DFT results

Task: estimate the r2SCAN result for (Be, Ge) co-doped layered hexagonal GaN with 12.5% Be and 12.5% Ge on the cation sites, layers held flat (0 GPa, Ga36Be6Ge6N48 quasirandom supercell, single configuration) (remark: not checked against measurements).
Answer: unit-cell parameter a 3.227 Å and c-axis lattice constant 4.818 Å

Q: What does RPBE//rev-vdW-DF2 give for the reaction TaCp2N* → TaCpN* + (Cp)* on N-terminated ε-TaN(10-11) (remark: an adsorbate's ring lies on the surface, and has nearly left its metal)?
A: The Ea from the adsorbed reactant is 0.17 eV.

Task: estimate the HSE06 result for Sb on Sn's site next to Zn on Sn's site in rutile SnO2 (space group P42/mnm) (charge +1, spin 1, about C1 symmetry, nucleus: Sn with 6 O at 2.02 to 2.17 Å, 4.92 Å from the atom with the most spin).
Answer: ∫(ρ↑ − ρ↓) dV over the atom's Voronoi cell -0.007 electrons, atomic s spin population ρs (PAW sphere) -0.004 electrons, l = 1 component of the spin population in the atom's PAW sphere -0.007 electrons, d contribution to the site's PAW-sphere spin magnetisation -0.002 electrons and f-orbital spin population in the atom's PAW sphere 0.001 electrons

Task: estimate the r2SCAN result for diffusion of the interstitial N along the coincidence interface of C54 TiSi2(001) with Si-terminated 3C-SiC(111) (matched at 3:7 surface cells, rotated by 10.7°, SiC strained by 1.6% and 1%, with a the shortest axis and c the longest) (remark: this method missed its lab check; an idealized interface).
Answer: migration barrier along [110] 2.74 eV, migration activation energy in-plane, at right angles to [110] 2.74 eV, minimum migration barrier over directions, relative to the bulk value 1.80 eV and migration barrier in the easiest direction minus the bulk's, plus the segregation energy -0.78 eV

Q: What does ωB97M-V//ωB97X-D3(BJ) (ωB97X-V for some structures) give for the gas-phase reaction RuCl2(CO)3 + CH3OH → Ru(CH3O)Cl(CO)3 + HCl?
A: The Eckart tunneling correction factor for the highest transition state at 100 °C is 1, the Eckart tunneling correction factor for the highest transition state at 200 °C is 1, the Eckart tunneling correction factor for the highest transition state at 300 °C is 1 and the Eckart tunneling correction factor for the highest transition state at 400 °C is 1.

Q: What does RPBE give for Ni at the (21-31) twin boundary in hcp Ru (one solute atom per 0.93 nm²) (remark: the same calculation in r2SCAN missed its lab check)?
A: The lowest segregation energy, referenced to a substitutional site in bulk Ru (negative values favour segregation) is -0.52 eV.

Q: What does r2SCAN give for an O atom (neighbours Ga at 1.84 Å (which has 4 O), In at 2.18 Å (6 O), In at 2.26 Å (5 O); 2.58 Å from the defect) at interstitial H (charge -1; as H on metal; nearest metals Ga at 1.6 Å, In at 2.5 Å, In at 2.8 Å, In at 3.0 Å and Ga at 3.2 Å) in amorphous indium gallium oxide with an atomic In:Ga ratio of 2:1 (remark: not checked against measurements; a learned potential made the glass; usually not the lowest form at this charge; without the cell's charged background, about 0.2 eV higher per unit of positive charge; with the core hole its sign may differ)?
A: The initial-state ΔBE(O 1s) vs. the O mean in the defect-free film is 0.12 eV and the defect-induced initial-state shift in the O 1s binding energy of the same atom is -0.72 eV.

Task: estimate the r²SCAN+rVV10 on rescaled rev-vdW-DF2 geometries result for subsurface interstitial S under the Si/Ti-terminated Ti5Si3(0001) surface (2.1 S atoms/nm², most stable site 2.15 to 4.3 Å deep) (remark: the same calculation in rev-vdW-DF2 missed its lab check on pure metals; the slab may have a lower magnetic state).
Answer: absorption energy (μ_S = E(H2S) − E(H2), gas-phase references, exothermic negative) -3.10 eV and energy with respect to surface-adsorbed S 0.17 eV

Task: estimate the harmonic transition-state theory on rev-vdW-DF2 result for the reaction MoH2(EtCp)2* → MoH(EtCp)2* + H* on Mo(110) (remark: this method missed its lab check on barriers; an adsorbate's ring lies on the surface, and has nearly left its metal; it probably has a faster way to split).
Answer: log₁₀ of the forward rate constant kf (s⁻¹) at 200 °C 12.0, log₁₀ of the forward rate constant kf (s⁻¹) at 300 °C 12.3, log₁₀ of the forward rate constant kf (s⁻¹) at 400 °C 12.4 and log10 of the backward rate constant in site⁻¹ s⁻¹ at 300 °C and unit coverages 10.1

Task: estimate the PW6B95-D3(BJ)//ωB97X-D3(BJ) result for the metathesis reaction AlH(CH3)Cl + BH3 → AlH2Cl + BH2CH3 in the gas phase (remark: not checked against measurements).
Answer: heat of reaction ΔH at 298 K -7.8 kJ mol⁻¹

Q: What does HISS + one-dimensional multiphonon theory with HSE06 coupling give for a pair made of a silicon-on-nitrogen antisite and a hydrogen interstitial in β-Si3N4 (N site, CN = 3 (Si), d_avg = 1.73 Å, M = 0 μB (q = +2), 1 μB (q = +1), metastable at q = +1) (remark: one charge is never the lowest (negative U); the pair isn't bound at some charges; other routes probably dominate; depends on where the coupling is taken; such values missed their lab check badly, and real capture can be far faster)?
A: The electron trapping cross-section at 300 K, direct multiphonon mechanism, trap charge +2 before capture is 3.1e-21 cm².

Q: What does HSE06 on r²SCAN+rVV10 geometries give for wurtzite-type AlN with indium substituted on 8.33% and yttrium on 8.33% of the cation sites (stress-free, one Al40In4Y4N48 SQS, most favourable unconstrained ferroelectric reversal path identified in a cell of 48 f.u.) (remark: not checked against measurements)?
A: The energy barrier for polarization reversal is 79.6 meV per formula unit.